the C-decorated Σ17(530) boundary in Cu (interstitial position 1) was studied in r²SCAN (our DFT code, on a learned potential's structure, mesh ang: 32), where its ΔE_seg per defect equals -0.6 eV and its grain boundary energy (GBE) equals 0.69 J m-2.

the vacancy-containing Σ3(111) Mo grain boundary (small-volume atomic site vacant) was studied in HSE06 (our DFT code, on a learned potential's structure, mesh ang: 23), where its ΔE_seg per defect equals -3.56 eV and its grain boundary energy (GBE) equals 2.27 J m-2.

Within PET-MAD (a learned potential), a Σ13(134) grain boundary in Rh with S in hole 3 is found to have a ΔE_seg per defect of -2.35 eV and an excess volume of 0.590 Å.

Within r2SCAN meta-GGA, a Σ7(123) grain boundary in W with H in hole 2 is found to have a ΔE_seg per defect of -1.00 eV, a grain boundary energy (GBE) of 1.68 J m-2 and an excess volume of 0.360 Å.

a Σ = 11 (113) CSL boundary in rhodium with one H atom in each of voids 1 and 2 was studied in PET-MAD (a learned potential), where its ΔE_seg per defect equals -0.13 eV, its grain boundary energy (GBE) equals 0.0700 J m-2 and its excess volume equals 0.422 Å.

model 2 of the (101̄4) boundary between Ru grains with the most tightly packed atom removed was studied in r²SCAN (VASP, on a learned potential's structure, cutoff ev: 450, mesh ang: 45, semicore: True), where its ΔE_seg per defect equals -2.29 eV and its grain boundary energy (GBE) equals 2.208 J m-2.

Within r²SCAN (our DFT code, on a learned potential's structure, grain ang: 16, mesh ang: 40, relaxed ang: 11), a Σ5(310) grain boundary in tungsten with oxygen segregated to interstitial site 1 is found to have a ΔE_seg per defect of -3.35 eV.

Within r²SCAN (our DFT code, on a learned potential's structure, grain ang: 14, mesh ang: 32, relaxed ang: 9), the Ru (101̄2) grain boundary (structure 2) with interstitial C at site 3 and substitutional C at the loose site is found to have a ΔE_seg per defect of -0.0100 eV and a grain boundary energy (GBE) of 1.45 J m-2.

Within PET-MAD (a learned potential), a Σ17(410) grain boundary in Ir, second form, with S in hole 1 and N for its roomy atom, in a 2-fold cell is found to have a ΔE_seg per defect of -0.85 eV and an excess volume of 0.765 Å.

Within r2SCAN meta-GGA, a Σ5 twist (100) grain boundary in Cu with S in hole 3 and its tight atom taken out is found to have a ΔE_seg per defect of -1.09 eV and an excess volume of 0.710 Å.

the Ru (112̄2) grain boundary with O at interstitial site 1 was studied in PET-MAD (a learned potential), where its ΔE_seg per defect equals -0.51 eV, its grain boundary energy (GBE) equals 0.19 J m-2 and its excess volume equals 0.309 Å.

a Σ = 13 (510) CSL boundary in copper (second configuration) containing a loose-site vacancy and a tight-site vacancy was studied in PET-MAD (a learned potential), where its ΔE_seg per defect equals -1.07 eV, its grain boundary energy (GBE) equals 1.15 J m-2 and its excess volume equals 0.218 Å.

Within r²SCAN (VASP, on a learned potential's structure, cutoff ev: 450, mesh ang: 32), the Cu Σ11(113) grain boundary with C at interstitial site 1, C substituted at the loose site and S substituted at the tight site in a 3-fold supercell is found to have a ΔE_seg per defect of -0.73 eV.

a Σ3 (111) twin boundary in iridium with phosphorus replacing the host atom at one spacious site per 3 boundary unit cells was studied in LDA (Quantum ESPRESSO, on a learned potential's structure, mesh ang: 48), where its ΔE_seg per defect equals -0.2 eV.

a Σ5(310) grain boundary in Mo with O in hole 3 was studied in r2SCAN meta-GGA, where its ΔE_seg per defect equals -2.23 eV, its grain boundary energy (GBE) equals -0.44 J m-2, its excess volume equals 0.603 Å and its grain boundary specific resistivity equals 1.223 fΩ m².

a Σ19(331) Rh grain boundary with S at interstitial site 1 and N at the loose substitutional site was studied in HSE06 (our DFT code, on a learned potential's structure, mesh ang: 24), where its ΔE_seg per defect equals -0.82 eV.

the Ru (112̄2) grain boundary with S at interstitial site 2 was studied in r²SCAN (VASP, on a learned potential's structure, cutoff ev: 450, mesh ang: 32, semicore: True), where its ΔE_seg per defect equals 0.1 eV.

the S-doped W Σ3(111) grain boundary (tight substitutional site, 2-fold cell) was studied in PET-MAD (a learned potential, grain ang: 18, relaxed ang: 13), where its ΔE_seg per defect equals -2.55 eV and its excess volume equals 0.529 Å.

the second structural variant of the Σ5(310) copper grain boundary with oxygen occupying interstice 2 was studied in r2SCAN meta-GGA, where its ΔE_seg per defect equals -0.46 eV and its excess volume equals 0.837 Å.

Within r²SCAN (our DFT code, on a learned potential's structure, mesh ang: 24), a Σ13(134) boundary in iridium with one nitrogen atom in interstice 3, another replacing the host atom at the tight site and fluorine replacing the host atom at the loose site is found to have a ΔE_seg per defect of -0.8 eV and a grain boundary energy (GBE) of 0.86 J m-2.

Within r²SCAN (VASP, on a learned potential's structure, cutoff ev: 450, mesh ang: 32, semicore: True), a Σ19(331) boundary in rhodium with nitrogen occupying interstitial position 1 is found to have a ΔE_seg per defect of -0.99 eV and a grain boundary energy (GBE) of 0.26 J m-2.

the P-doped Rh Σ3(111) GB (open and compact sites both substituted, 2-fold cell) was studied in r2SCAN meta-GGA, where its ΔE_seg per defect equals -0.67 eV, its grain boundary energy (GBE) equals -1.60 J m-2, its excess volume equals 1.74 Å and its grain boundary specific resistivity equals 1.255 fΩ m².

Within LDA (Quantum ESPRESSO, on a learned potential's structure, mesh ang: 32), the Mo Σ5(310) GB with two C interstitials (sites 1 and 2) in a 2× supercell is found to have a ΔE_seg per defect of -2.05 eV and a grain boundary energy (GBE) of -0.29 J m-2.

Within r²SCAN (VASP, on a learned potential's structure, cutoff ev: 450, mesh ang: 32, semicore: True), a Ru (101̄1) grain boundary with co-segregated C (interstitial position 1) and O (interstitial position 3) is found to have a ΔE_seg per defect of -0.85 eV and a grain boundary energy (GBE) of -1.46 J m-2.

Within r²SCAN (our DFT code, on a learned potential's structure, grain ang: 14, mesh ang: 45, relaxed ang: 10), a Σ9(221) grain boundary in Cu with C in hole 1 and C in hole 3 and O for its roomy atom and S for its tight atom is found to have a ΔE_seg per defect of -0.67 eV and a grain boundary energy (GBE) of -1.38 J m-2.

Within r²SCAN (our DFT code, on a learned potential's structure, coarse mesh, cutoff ev: 700), a Σ13(510) grain boundary in Cu with C at interstitial site 1, O at the roomy substitutional site and a vacancy at the tight site is found to have a ΔE_seg per defect of -0.86 eV.

Within r2SCAN meta-GGA, a Σ5(210) grain boundary in Ir with S in hole 1 is found to have a ΔE_seg per defect of -1.68 eV, a grain boundary energy (GBE) of -0.0100 J m-2, an excess volume of 0.963 Å and a grain boundary specific resistivity of 0.852 fΩ m².

Within r²SCAN (VASP, on a learned potential's structure, coarse mesh, grain ang: 14, relaxed ang: 10), the S-doped Mo Σ13(510) boundary (dopant on the loose substitutional site) is found to have a ΔE_seg per defect of -0.94 eV.

Within r²SCAN (our DFT code, on a learned potential's structure, mesh ang: 32, spin orbit: True), a Σ9(114) GB in W (model 2) with Cl replacing the W atom at the expanded site is found to have a ΔE_seg per defect of -2.55 eV.

a Σ9(221) grain boundary in Rh with H in hole 1 and S in hole 3 and H for its roomy atom and P for its tight atom was studied in r2SCAN meta-GGA, where its ΔE_seg per defect equals -0.76 eV and its excess volume equals 1.76 Å.

Ir Σ9(221) GB + V_Ir (loose site) was studied in r²SCAN (our DFT code, on a learned potential's structure, mesh ang: 24, spin orbit: True), where its ΔE_seg per defect equals -1.25 eV and its grain boundary energy (GBE) equals 1.48 J m-2.

a Σ11(113) grain boundary in iridium with hydrogen occupying interstitial position 1 was studied in r²SCAN (our DFT code, on a learned potential's structure, mesh ang: 24), where its ΔE_seg per defect equals -0.37 eV and its grain boundary energy (GBE) equals 0.11 J m-2.